Calculated properties

| formula | space group | system | method | remark | formation enthalpy [eV] |
|---|---|---|---|---|---|
| CuRu2Nb | P4/mmm | neutral V_Ru, 32-atom supercell, referenced to the pure elements | r²SCAN+SOC | - | 1.52 |
| ZnBeSe2 | Pmc21 | neutral Zn_Be, 32-atom supercell, referenced to the pure elements | PBEsol | - | 0.31 |
| Cu4Pd5 | I4/mmm | neutral O_i, 27-atom host supercell, Cu-rich regime | BEEF-vdW | doubtful: it includes the strain energy of another functional's geometry | 0.77 |
| TaCa3N3 | Cmcm | neutral Ta_i, 28-atom supercell, referenced to the pure elements | vdW-DF3-opt1 | doubtful: it includes the strain energy of another functional's geometry | 4.91 |
| Al6GaP6As | R3m | neutral Ga_Al (site 5 of 6), 42-atom supercell, referenced to the pure elements | r2SCAN | - | 0.45 |
| PdPbF4 | I4/mcm | neutral V_Pd, 24-atom supercell, referenced to the pure elements | r²SCAN+rVV10 | - | 1.50 |
| CrSc2SbO8 | Cmmm | neutral Sb_Sc, 24-atom supercell, referenced to the pure elements | r²SCAN+rVV10 | - | 3.58 |
| Sn2ZrSSe5 | Cm | neutral V_Sn (next to 6 Se), 27-atom supercell, referenced to the pure elements | SevenNet-0+D3(BJ) (machine-learned potential) | doubtful: the cell, or its vacuum, may be too small for this result | 2.73 |
| InGa4BAs6 | P-4m2 | neutral B-on-As antisite (next to 2 Ga and 2 In), 24-atom cell, from the pure elements | PBEsol | - | 2.33 |
| ordered PbS0.75Te0.25 | Amm2 | neutral V_Te, 32-atom supercell, referenced to the pure elements | MS2 | doubtful: it includes the strain energy of another functional's geometry | 2.09 |
| Ga8N7P | Cm | neutral Ga vacancy (site 4 of 6), 32-atom cell, from the pure elements | r2SCAN | - | 3.59 |
| SnHfMg2O6 | R3 | neutral Sn_Hf, 40-atom supercell, referenced to the pure elements | r²SCAN+D3(BJ)-ATM | - | 5.54 |
| Zr8C4O | P-4m2 | neutral O_i, 26-atom supercell, referenced to the pure elements | HSE06 | doubtful: it includes the strain energy of another functional's geometry | -5.42 |
| Pd3Ti | I4/mmm | neutral V_Pd (site 2 of 2), 32-atom host supercell, Pd-rich regime | rev-vdW-DF2 | doubtful: it includes the strain energy of another functional's geometry | 2.10 |
| YAgS2 | P-421m | neutral S vacancy, 32-atom cell, from the pure elements | MACE-MPA-0+D3(BJ) (machine-learned potential) | - | 3.32 |
| Sn3GaPt2Ca2 | Cm | neutral Ca_Pt (next to 3 Ca, 2 Ga and 4 Sn), 32-atom supercell, referenced to the pure elements | r2SCAN | doubtful | 3.01 |
| Al2CuPd2Y3Mg | Amm2 | neutral Cu_Pd, 36-atom supercell, referenced to the pure elements | r²SCAN+SOC | doubtful: it includes the strain energy of another functional's geometry | 1.38 |
| Pd3Zr2Te10 | P-1 | neutral V_Pd (site 1 of 2), 30-atom supercell, referenced to the pure elements | PET-OMAD-S (machine-learned potential) | doubtful: it includes the strain energy of another functional's geometry | 1.61 |
| Al3In5P7Sb | Pm | neutral In_P (site 7 of 7), 32-atom supercell, referenced to the pure elements | PET-OMat-S (machine-learned potential) | - | 2.36 |
| NbW3 | P42/mmc | neutral W vacancy (12-fold site), 32-atom cell, Nb-rich | PBEsol | - | 3.80 |
| cadmium(II) selenide | R3m | neutral Li_i, 24-atom host supercell, Se-rich regime | PBEsol | - | -0.19 |
| NbTaSr2O6 | P4/mmm | neutral V_O (next to 1 Nb and 1 Ta), 30-atom supercell, referenced to the pure elements | LDA | doubtful: it includes the strain energy of another functional's geometry | 6.97 |
| In2Pt8P | P4/mmm | neutral In_i, 33-atom supercell, referenced to the pure elements | optB88-vdW | doubtful: it includes the strain energy of another functional's geometry | 3.55 |
| Pt3IrGe4 | Pm | neutral V_Pt (site 1 of 3), 32-atom supercell, referenced to the pure elements | vdW-DF-cx | doubtful: it includes the strain energy of another functional's geometry | 1.18 |
| Pt2SSe2Te | Pm | neutral Se vacancy (site 1 of 4), 24-atom cell, from the pure elements | rVV10 | - | 1.85 |
| AuCo4Zr | F-43m | neutral V_Au, 24-atom supercell, referenced to the pure elements | PBEsol | - | 2.58 |
| Cu9AuPt2 | P4/mmm | neutral Pt_Cu (site 4 of 4), 48-atom supercell, referenced to the pure elements | r2SCAN | - | 0.04 |
| WSeTe | Pmmn | neutral V_Te, 24-atom supercell, referenced to the pure elements | r2SCAN | doubtful: it includes the strain energy of another functional's geometry | 2.70 |
| BeGePAs | I212121 | neutral V_P, 64-atom supercell, referenced to the pure elements | r2SCAN | - | 2.81 |
| InNiRhZr | F-43m | neutral V_Zr, 32-atom supercell, referenced to the pure elements | r²SCAN+rVV10+SOC | doubtful | 3.59 |
| CsRbTe | P4/nmm | neutral Rb vacancy, 24-atom cell, from the pure elements | SevenNet-0+D3(BJ) (machine-learned potential) | - | 2.02 |
| Zn3IrHf4 | Pmmm | neutral Ir_Hf (next to 8 Zn), 32-atom supercell, referenced to the pure elements | PET-OMAD-S (machine-learned potential) | - | 0.33 |